DFT results

compound, space group, case, functional, remark, result, experiment
CaBiS2Cl, C2/m, "(100) surface, 19.7 Å film", MACE-MPA-0 (machine-learned potential), -, surface energy 0.28 J/m2, -
copper indium telluride, "Pmn21, orthorhombic", -, PET-OMat-S+D3(BJ) (machine-learned potential), -, bulk modulus 47 GPa, "CuInTe2 (chalcopyrite, I-42d): bulk modulus 36 GPa"
La3Co2Ge4, C2/m, "Bi substituting for Ge (3-fold site), 1 in 12", r2SCAN meta-GGA, -, substitution energy 0.81 eV, -
Al2Ga3As3PSb, "C2, monoclinic", -, DFT (PBEsol), -, hole mass (harmonic mean over directions) 0.149 m_e; energy of mixing from Ga3Al2P4Sb and Ga3Al2As4Sb in the Imm2 structure 3.351 meV/atom, -
cubic cesium sodium iron chloride, -, "neutral Va_Cl, 30-atom cell", DD-r²SCANH, -, computed gap between filled and empty levels 1.498 eV; net spin moment of the cell 14 μB; largest spin moment on one atom 4.295 μB, -
(0001) In3Ti3Sc surface, "P63/m, hexagonal", 7.0 Å film, DFT (PBEsol), -, density of states within about 0.2 eV of the Fermi level 1.592 states/eV per atom, -
(010) Y2Ba2O5 surface, "C2/m, monoclinic", 8.5 Å film, r2SCAN meta-GGA, -, computed band gap 2.88 eV, -
NbTi3Ge8, "C222, orthorhombic", -, DFT (PBEsol), -, density of states within about 0.4 eV of the Fermi level 0.323 states/eV per atom, -
(001) Al2NiTb surface, "Cmcm, orthorhombic", 3.4 Å film, PET-OMat-S (machine-learned potential), -, surface energy 1.59 J/m2, -
PdSnSe4, P2/m, "sheet, 3 layers", r²SCAN+D3(BJ), -, electron affinity 5.26 eV, -
Al3Rh4Mg, "P4/mmm, tetragonal", "neutral Rh_Al (site 2 of 3), 32-atom cell", r2SCAN meta-GGA, -, mean outward shift of the defect site's first shell of neighbours 0.038 Å; largest shift of a host atom 0.043 Å, -
CoFe3Mn, "Imm2, orthorhombic", -, mBEEF, -, net moment 2.46 μB/atom, -
CuLuSi, "P63/mmc, hexagonal", -, DFT (PBEsol), -, density of states within about 0.4 eV of the Fermi level 0.393 states/eV per atom, -
Ra2LuMoO6, Fm-3m, "(110) surface, 11.8 Å film", MGGAC, -, computed band gap 0.00 eV, -
(010) Mo3Hf2Si4 surface, "P21/c, monoclinic", 6.7 Å film, HSE06 hybrid DFT, doubtful: it includes the strain energy of another functional's geometry, surface energy 2.41 J/m2, -
Ag8LaTe6, "R-3, rhombohedral", -, HSE06 hybrid DFT, doubtful: it includes the strain energy of another functional's geometry, energy of formation -0.39 eV/atom, -